Simulation summary

With PW91, we obtain for a neutral vacant Pt site in PtAu in P4/mmm, No. 123 (32 atoms per supercell) (remark: doubtful) a density of states within about 0.4 eV of the Fermi level of 0.780 states/eV per atom.